Computed values

We ran r2SCAN with HSE06's shift on Ge0.28Sb0.19Te0.28Se0.25 glass (remark: a learned potential made the glass) and found that its refractive index at 1550 nm is 4.342.

When Ga0.1Ge0.12As0.13Te0.65 glass is calculated with r2SCAN with HSE06's shift (remark: a learned potential made the glass), the refractive index at 1550 nm is 4.096.